Calculations on a surface C atom (bonded to 3 H, and to S of the adsorbate; 0.8 Å below the adsorbate-free surface's top heavy atom) beside reacted SO2 (turned into CH3O2S (with CH3 from the slab, on Si)) on α-cristobalite SiO2(101) with 2.4 OSiMe3 and 2.4 OH per nm² (coverage 0.61 per nm²) with r2SCAN+rVV10 (remark: one of several forms of this termination; other products may be lower) yield a C-H bond distance of 1.09 Å and a surface–adsorbate C–S bond length of 1.80 Å.